Calculated properties

Within hybrid DFT (HSE06), a B dopant on a Si site paired with a vacant Ge site (B_Si–Va_Ge) in zinc-blende SiGe (ordered compound, not a random alloy, M_tot(q = -1) = 0 μB, M_tot(q = -2) = 1 μB) (remark: the same atoms are lower as another defect; the spin is unsure; the pair isn't bound at some charges; such values missed their lab check) is found to have a reorganization energy in charge state -1, from the optimized geometry of charge state -2 of 0.22 eV, a Huang–Rhys factor on the q = -1 potential energy surface, starting from the q = -2 structure of 17, an effective phonon energy at charge -1, -1/-2 configuration coordinate of 13 meV, a reorganization energy in charge state -2, from the optimized geometry of charge state -1 of 0.15 eV, a Huang–Rhys factor on the q = -2 potential energy surface, starting from the q = -1 structure of 17 and an effective phonon energy at charge -2, -1/-2 configuration coordinate of 9 meV. Within transition-state theory on ωB97M(2)//PBE0-D3(BJ), the gas-phase reaction Mo(iPrCp)2H2 + NH3 → Mo(iPrCp)H2(NH2) + iPrCpH (remark: not checked against measurements; the saddle lies below the separated products; the functionals disagree widely; the barrier from the reactants' complex may be much higher) is found to have a log10 of the pseudo-first-order rate constant in s⁻¹ at 100 Pa of co-reactant and 200 °C of -21.7, a log10 of the pseudo-first-order rate constant in s⁻¹ at 100 Pa of co-reactant and 300 °C of -17.6 and a log10 of the pseudo-first-order rate constant in s⁻¹ at 100 Pa of co-reactant and 400 °C of -14.7. Within r²SCAN+rVV10, a 5-layer stack of BN in Ab Bc Ab Bc Ca stacking (registry given bottom first, anions in caps) is found to have a perpendicular separation of neighbouring atomic planes across the gap between layers 1 and 2 from the bottom of 3.277 Å, a perpendicular separation of neighbouring atomic planes across the gap between layers 2 and 3 from the bottom of 3.261 Å, a perpendicular separation of neighbouring atomic planes across the gap between layers 3 and 4 from the bottom of 3.262 Å and a perpendicular separation of neighbouring atomic planes across the gap between layers 4 and 5 from the bottom of 3.277 Å. One impact of a neutral 8 eV He atom on bare W(100) (incident along the normal, on a line that passes 0.81 Å from W at the top and 1.67 Å from W 1.5 Å below the top, slab at 0 K) was studied in r²SCAN molecular dynamics (remark: not checked against measurements; one trajectory, not a mean), where its residual broken-bond count in the slab equals 0.00.